Calculated properties

Y3AsS (P2_1/m, #11) (using the Sc3AsS cell parameters) was studied in OFR2, where its DOS near EF (about ±0.2 eV) equals 0.721 states/eV per atom.

Within MS2, CsCl-type cobalt aluminide is found to have a DOS near EF (about ±0.2 eV) of 0.371 states/eV per atom and a ⟨vF⟩ of 2.830 10⁵ m/s.

Pb2Cd3SeTe4 (I4mm, #107) (under 3 GPa pressure) was studied in DFT-r2SCAN, where its DOS near EF (about ±0.2 eV) equals 0.168 states/eV per atom.

Zr2B3 (Cmcm) (+1% uniaxial strain along [001]) was studied in DFT-r2SCAN, where its DOS near EF (about ±0.2 eV) equals 0.356 states/eV per atom, its strain energy per atom equals 1.707 meV atom⁻¹ and its uniaxial normal stress (compression negative) equals 4.630 GPa.

ScPtCu2 (P4/mmm, #123) was studied in DFT-HSE06, where its DOS near EF (about ±0.2 eV) equals 0.458 states/eV per atom and its ⟨vF⟩ equals 6.051 10⁵ m/s.

Within OFR2, HfMnRhFe (F-43m) is found to have a DOS near EF (about ±0.2 eV) of 0.663 states/eV per atom, a ⟨vF⟩ of 2.506 10⁵ m/s, a spin polarisation in the vicinity of the Fermi level of 47.16 % and a maximum spin magnetic moment on a single atom of 3.343 Bohr magnetons.

Within DFT-PBEsol, RuCo3Ag (R3m, #160) (using the RuCo3Cu cell parameters) is found to have a DOS near EF (about ±0.2 eV) of 1.081 states/eV per atom, a spin polarisation in the vicinity of the Fermi level of -30.56 % and a maximum spin magnetic moment on a single atom of 1.605 Bohr magnetons.

Cr4CoNiB4 (Pmmm) (+2% biaxial strain in the (100) plane) was studied in DFT-PBEsol, where its DOS near EF (about ±0.2 eV) equals 0.688 states/eV per atom, its strain energy per atom equals 9.548 meV atom⁻¹ and its mean in-plane stress (negative in compression) equals 8.698 GPa.

Within DFT-r2SCAN, SrAuZn2Ga (I4mm) is found to have a DOS near EF (about ±0.2 eV) of 0.450 states/eV per atom.

Measurements on LaMnO3 (Pnma) find an ordered moment of 3.7 μB (for Mn). Within DFT-HSE06, lanthanum manganite (P4/mbm, #127) is found to have a DOS near EF (about ±0.2 eV) of 0.096 states/eV per atom, a spin polarisation in the vicinity of the Fermi level of 100 % and a maximum spin magnetic moment on a single atom of 3.656 Bohr magnetons.

Within DFT (LDA), delta-tungsten mononitride (P-6m2, #187) (+1.5% axial strain in the [0001] direction) is found to have a DOS near EF (about ±0.2 eV) of 0.499 states/eV per atom, a ⟨vF⟩ of 7.333 10⁵ m/s, a strain energy per atom of 3.544 meV atom⁻¹ and a uniaxial normal stress (compression negative) of 8.006 GPa.

WIr8 (I4/mmm) was studied in DFT (LDA), where its DOS near EF (about ±0.2 eV) equals 0.761 states/eV per atom.

Within DFT-PBEsol, Nb3ZnIn2 (P4/mmm) (remark: doubtful) is found to have a DOS near EF (about ±0.2 eV) of 0.385 states/eV per atom.

Mn5Ge (P-62m, #189) was studied in DFT-HSE06, where its DOS near EF (about ±0.2 eV) equals 0.444 states/eV per atom.

MnNi2Al (P4/mmm, #123) was studied in DFT-PBEsol, where its DOS near EF (about ±0.2 eV) equals 0.512 states/eV per atom, its ⟨vF⟩ equals 3.653 10⁵ m/s, its spin polarisation in the vicinity of the Fermi level equals -36.37 %, its Voigt–Reuss–Hill shear modulus equals 80.04 GPa, its Young's modulus (Voigt–Reuss–Hill average) equals 208.6 GPa and its maximum spin magnetic moment on a single atom equals 3.272 Bohr magnetons.

ScPt2Cd (P4/mmm, #123) (using the ScPt2Zn cell parameters) was studied in DFT-PBEsol, where its DOS near EF (about ±0.2 eV) equals 0.265 states/eV per atom, its ⟨vF⟩ equals 7.608 10⁵ m/s, its Voigt–Reuss–Hill shear modulus equals 54.00 GPa, its Young's modulus (Voigt–Reuss–Hill average) equals 150.6 GPa, its c11 equals 267.3 GPa and its c12 equals 257.8 GPa.

Ni6ZnIn (P-6m2, #187) was studied in AM05, where its DOS near EF (about ±0.2 eV) equals 1.178 states/eV per atom, its spin polarisation in the vicinity of the Fermi level equals -51.79 % and its maximum spin magnetic moment on a single atom equals 0.302 Bohr magnetons.

Within DFT-HSE06, HfWZr2Si4 (Pmm2, #25) (using the HfWTi2Si4 cell parameters) is found to have a DOS near EF (about ±0.2 eV) of 0.400 states/eV per atom.

Within DFT-PBEsol, ScV2Si4 (I4/mmm, #139) (under 8 GPa pressure) is found to have a DOS near EF (about ±0.2 eV) of 0.614 states/eV per atom.

cesium hexafluoroiridate(IV) (Fm-3m, #225) ((111) biaxial strain, ε∥ = +3%, ε⊥ = 0) was studied in DFT-r2SCAN (remark: doubtful), where its DOS near EF (about ±0.2 eV) equals 0.917 states/eV per atom.

In2Sn7 (P-31m, #162) was studied in DFT-HSE06 (remark: doubtful: the k-mesh, or the interpolation on it, may be too coarse), where its DOS near EF (about ±0.2 eV) equals 0.446 states/eV per atom.

silver indium telluride (P3m1, #156) was studied in DFT-r2SCAN (remark: doubtful: the average over energy may be far from the value at the Fermi level itself, and can even change the other way), where its DOS near EF (about ±0.2 eV) equals 0.133 states/eV per atom.

VPSe (Immm) was studied in TM, where its DOS near EF (about ±0.2 eV) equals 0.579 states/eV per atom, its spin polarisation in the vicinity of the Fermi level equals 29.18 % and its maximum spin magnetic moment on a single atom equals 0.661 Bohr magnetons.

BaNiO3-type barium titanium selenide was studied in DFT-r2SCAN (remark: doubtful), where its DOS near EF (about ±0.2 eV) equals 0.272 states/eV per atom.